DFT results

## amorphous InGaZnO4 (cooled at 270 K/ps), In atom (bonded to 5 O at 2.03 to 2.20 Å) (the lower in coupling of 2 such), defect-free, quenched sample 3
LAK on r²SCAN geometries results
remark: such values missed their lab check, which had only other elements; a learned potential made the glass
quadrupole coupling C_Q of ¹¹⁵In: -212 MHz